HSE06 gives Bi on Ga's site in zinc-blende GaP [F-43m] an upper limit of the stable charge-state range of 2 e and a lowest stable defect charge state of 0.00 e.
LAK on r2SCAN geometries predicts that an O atom (bonded to 4 In; to 4 In and 1 Ga without the defect; 3.20 Å from the defect) at an O vacancy (charge +2; the missing O was bonded to 1 In and 2 Ga; nearest metals Ga at 2.6 Å, In at 2.7 Å, In at 2.9 Å, Ga at 2.9 Å and Ga at 3.5 Å) in amorphous InGaO_x (In/Ga = 2/1) (remark: such values missed their lab check; a learned potential made the glass; includes a lasting rearrangement of the glass) has a ¹⁷O QCC (C_Q) of 1.49 MHz.
PBEsol predicts that the band of the O-H stretch of OH bonded to Hf and Si (one mode per cell) at the reacting site before the step Hf-O-H* + Hf(NMe2)4 → Hf-O-Hf(NMe2)3* + HNMe2 (earlier: HfCl4 binds at O-H and loses Cl as HCl, then H2O replaces the grafted group's Cl with OH, releasing HCl (three times)) on α-cristobalite SiO2(101) with 4.9 single silanols per nm² (1.6 nm² cell) has an average length of the stretching bonds of 0.982 angstrom.
r²SCAN predicts that Mo substituting for In in indium aluminum phosphide (InAlP2) [P-4m2, No. 115] (remark: the spin is unsure) has a no. of unpaired electrons for defect charge +1 of 2 and a Mo local moment for q = +1 (PAW sphere) of 1.60 μB.
transition-state theory on rev-vdW-DF2//r2SCAN+rVV10 gives the reaction NH2* + MeOH → OMe* + NH3 (surface group's replacement) on amorphous Si2N2O with 1.7 NH2, 3.4 OH and 3.4 NH per nm² (cell area 1.18 nm²) (remark: not checked against measurements; a more strongly bound state lies off this path; its edge-sharing tetrahedra may be unusually reactive; one patch of a glass that a learned potential made; the gas binds more strongly elsewhere, from where a barrier would be higher) a log10(k/s⁻¹) from the adsorbed state at 100 °C of -0.8, a log10(k/s⁻¹) from the adsorbed state at 200 °C of 2.0, a log10(k/s⁻¹) from the adsorbed state at 300 °C of 3.8 and a log10(k/s⁻¹) from the adsorbed state at 400 °C of 5.0.
ωB97M-V/SMD//B3LYP-D4 with no outer waters predicts that the [Ce(C3H6NO3)(H2O)6]²⁺ complex in water (capped square antiprismatic, doublet, ligand bound by 1 alcohol OH, 1 amine N and 1 carboxyl O, protonated at coordinated alcohol O; ligand, in any protonation state: L-serinate) has a HOMO energy of -8.948 eV, a lowest virtual orbital energy εL (possibly a diffuse state) of 0.247 eV, a ΔG_solv (implicit solvent) of -1027.5 kJ/mol and a dipole moment about the center of mass of 25.76 D.
r²SCAN gives interstitial O at the coincidence interface of Al-terminated θ-CuAl2(001) with N-terminated WC-type TaN(0001) (one solute atom per 1.08 nm², matched at 3:15 surface cells, rotated by 15°, TaN strained by 0.1% and -3.7%) (remark: not checked against measurements; an idealized interface, with no sites tried inside the TaN) a segregation energy of the most favorable segregation site, with respect to an interstitial site in bulk CuAl2 (negative for binding) of -0.85 eV.
ωB97M-V/SMD//B3LYP-D4 with no outer waters predicts that aqueous-phase [Cu(C3H4N2)3]+ (trigonal planar, singlet, ligand bound by 3 ring N, protonated at ring N ×3; ligand, in any protonation state: imidazole) has a HOMO energy of -8.460 eV, a lowest virtual orbital energy εL (possibly a diffuse state) of 0.917 eV, a ΔG_solv (implicit solvent) of -195.1 kJ/mol and a dipole moment about the center of mass of 1.42 D.
rev-vdW-DF2 predicts that the band of the antisymmetric Ga-N stretch of NH bonded to three Ga (2 modes per cell) at the reacting site after the step H2O(g) → OH* + H* (at two bonded surface atoms (bare Ga and bare N)) on clean GaN(10-10) (1.3 nm² cell) (remark: not checked against measurements; the product may have lower forms; less sure, as it couples to atoms that were held) has an IR intensity per cell with the field normal to the surface of 0.5 km/mol.
r2SCAN+rVV10 predicts that the reaction Si-H* + SiMe3(NHSiMe3) → Si-NHSiMe3* + SiHMe3 (ligand's swap with surface hydrogen) on dimerized silicon (100)-(2×1) with one Si–H bond per dimer atom (cell area 1.18 nm²) (remark: so low a frequency is only rough) has a saddle-point imaginary-mode frequency (lower bound) of 127 cm^-1.
optB86b-vdW on r2SCAN geometries predicts that dissolved Sb in ruthenium aluminide [Pm-3m, No. 221] (chemical potentials bounded by the elemental phases or spontaneous vacancy formation, competing compounds not considered) (remark: the same calculation in r2SCAN missed its lab check; this route is in doubt) has an equilibrium activation energy for diffusion by the Al vacancy mechanism, relative to its most stable site (Ru-rich limit) of 5.35 eV and an equilibrium Ea for Al-vacancy-assisted diffusion from the ground-state site, Al-rich of 7.33 eV.
ωB97M-V/C-PCM//B3LYP-D4 gives the aqueous reaction Si(NHSiH3)3-NH2 + H3PO4 + H3O⁺ (Si–N cleavage, silicon nitride cluster model) (explicit solvation by 3 extra waters, 1 molar etchant in preassociated form, associative channel) (remark: this method missed its lab check; the change with temperature is unreliable; ωB97M-V's Si-N barriers are far below those from measured etch rates) a log10 of the pseudo-first-order Eyring rate constant per bond in s⁻¹ at 80 °C and 1 mol/L preassociated etchant of 10.1 and a log10 of the pseudo-first-order Eyring rate constant per bond in s⁻¹ at 160 °C and 1 mol/L preassociated etchant of 8.4.
ωB97X-D3(BJ) gives the activated complex of the gas-phase reaction in which SiH2Cl2 silylates Ti(CH3)Cl3 to yield Ti(SiHCl2)(CH3)Cl2 and HCl (singlet PES) a breaking Ti–Cl bond length of 2.47 angstrom, a Mayer bond order (MBO) of the Ti–Cl bond being broken of 0.60, a breaking H–Si bond length of 2.02 angstrom, a Mayer bond order (MBO) of the H–Si bond being broken of 0.13, a forming Ti–Si bond length of 2.60 angstrom and a BO_Mayer(Ti–Si) of the forming bond of 0.75.
optB88-vdW//rev-vdW-DF2 predicts that the reaction Mo(C6H6)2* → Mo(C6H6)* + C6H6* on Mo(321) precovered with 10.8 O per nm² (1.67 nm² cell) (remark: the same calculation in rev-vdW-DF2 missed its lab check on clean surfaces' barriers; includes a transfer of charge that depends on the cell, and is probably overstated; an adsorbed state may be short-lived; it may split as it lands; the barrier may be far too high, as the top wasn't joined to the reactant; no saddle, as the path falls straight to the products) has a proposed-path barrier height above the adsorbed initial state of 2.29 eV.
r2SCAN+rVV10//rev-vdW-DF2 gives the surface step Ir(CH2CHCH2)(CO)3* + O* → Ir(CH2CHCH2)(CO)2* + CO2* on an Ir(211) slab carrying 7.7 preadsorbed O atoms per nm² (supercell area of 1.82 nm²) (remark: the same calculation in rev-vdW-DF2 missed its lab check on clean surfaces' barriers; an adsorbed state may be short-lived; it may split as it lands; the barrier may be too high, as the path starts above the reactants' lowest state; a lower path, on which other bonds change too, may exist) an activation barrier with respect to the separately adsorbed reactants of 0.91 eV.
transition-state theory with Eckart tunneling on PBE0-D3(BJ)//ωB97X-D3(BJ) predicts that the gas-phase protolysis RhCp(CO)2 + CH3C(O)OH → Rh(CH3C(O)O)(CO)2 + CpH (remark: the same calculation in ωB97M-V missed its lab check on rates; part of the path wasn't followed, so the barrier may be higher) has a log10 k at 100 °C (high-pressure limit, k in cm³ molecule⁻¹ s⁻¹) of -26.7, a log10 k at 200 °C (high-pressure limit, k in cm³ molecule⁻¹ s⁻¹) of -24.4, a log10 k at 300 °C (high-pressure limit, k in cm³ molecule⁻¹ s⁻¹) of -22.8 and a log10 k at 400 °C (high-pressure limit, k in cm³ molecule⁻¹ s⁻¹) of -21.6.